Calculated properties

With DFT-HSE06, we obtain for PbY₂O₂ (space group I4/mmm, no. 139) a calculated bandgap energy of 0.00 eV. Calculations on Cd₂GeSiP₄ (space group I-4, no. 82) with DFT-HSE06 yield a calculated minimum vertical gap between the valence and conduction bands of 2.08 eV.